Simulation summary

| Compound | Space group | System | Method | Remark | E_surf [J m-2] |
|---|---|---|---|---|---|
| Ga5AlP4As2 | Cm | (010) surface, 11.7 Å film | r²SCAN+D3(BJ)-ATM | doubtful: it includes the strain energy of another functional's geometry | 0.91 |
| BaRh4Sn6 | I-42m | (0 0 1) slab, 14.4 Å thick | r²SCAN+SOC | doubtful: it includes the strain energy of another functional's geometry | 0.93 |
| Pu3Ga | Pm-3m | (311) surface, 6.7 Å film | SevenNet-0 (machine-learned potential) | not the ground state | 0.56 |
| SrAuBi | P-6m2 | (11-20) slab, 14.3 Å thick | r²SCAN+D3(BJ)-ATM | - | 0.73 |